Simulation summary

The (10$\bar{1}$0) surface plane of CaAg$_2$Ga (R$\bar{3}$m) (7.8 Å slab) was studied in GGA-PBEsol, where its work function equals 3.7 eV.

The (10$\bar{1}$0) surface plane of Mo$_2$PtC (P$\bar{3}$m1) (5.0 Å slab) was studied in GGA-PBEsol, where its work function equals 4.4 eV.